Simulation summary

CaLaTi4Ir6 (I4/mmm); LDA (VWN) (remark: doubtful: it includes the strain energy of another functional's geometry); energy of mixing ΔE_mix (reference states: CaTi2Ir3 and LaTi2Ir3, both in space group P4/mmm) 8.288 meV/atom